Calculations on K2Co3TiF12 [R-3m] with PBE+U yield a magnetic moment of 0.50 μB per atom.
Calculations on VPtSe4 [C2/m] with PBE+D3(BJ) yield a magnetic moment of 0.20 μB per atom.
Calculations on CrGaO3 [R32] (+1.5% biaxial strain in the (0001) plane) with GGA-PBEsol yield a magnetic moment of 0.00 μB per atom.
Calculations on MnFeCo6 [P4/mmm] with GGA-PBE (remark: doubtful) yield a magnetic moment of 1.72 μB per atom.
Calculations on MnPdCo2 [P4mm] (+1.5% strain along the [001] axis, no transverse cell relaxation) with GGA-PBE yield a magnetic moment of 1.76 μB per atom.
Calculations on Eu3Ni3Sb4 [I-43d] with PBE+U yield a magnetic moment of 0.00 μB per atom.
With GGA-PBEsol, we obtain for RuPtMn2 [F-43m] (at the lattice parameters of FePtMn2) (remark: doubtful) a magnetic moment of 1.02 μB per atom.
With DFT-LDA, we obtain for La2CoAlO6 [P4/mmm] a magnetic moment of 0.00 μB per atom.